First-principles data

trigonal In₃Al₃NP₅ (#156), under 1.5 GPa by r2SCAN => calculated band gap 0.00 eV
tetragonal SrAgSi (#119) by HSE12s => calculated band gap 0.00 eV